Calculations on diffusion of interstitial Na in CuAu-I ordered In0.5Ga0.5As (an ordered alloy, path: the lowest for long-range travel within one plane, charge +1) with DFT-r2SCAN (remark: a rival form or path lies close; not checked against measurements) yield an Em(ΔV/V0 = -1.5%, hydrostatic strain) of 0.825 eV, an Em(ΔV/V0 = +1.5%, hydrostatic strain) of 0.784 eV, a migration barrier Em (ε_biaxial = -2%, (001) plane) of 0.819 eV, a migration barrier Em (ε_biaxial = +2%, (001) plane) of 0.780 eV, an activation energy for migration in the most favorable orientation, uniaxially stressed to -1% strain along [100] in tetragonal-cell indexing of 0.781 eV and an activation energy for migration in the most favorable orientation, uniaxially stressed to +1% strain along [100] in tetragonal-cell indexing of 0.772 eV.